Simulation summary

Q: What does DFT-HSE06 give for rhombohedral B<sub>4</sub>Al<sub>3</sub>NP<sub>6</sub> (space group R3m)?
A: The average volume per atom is 13.8 Å³/atom.

Task: estimate the DFT-PBEsol result for orthorhombic CdPtSn<sub>2</sub>O<sub>6</sub> (space group Cmmm) (at 3 GPa).
Answer: average volume per atom 12.4 Å³/atom